Simulation summary

BiIn2CuSe2 (#119) was studied in DFT-PBEsol, where its ΔH_f equals -0.2 eV per atom.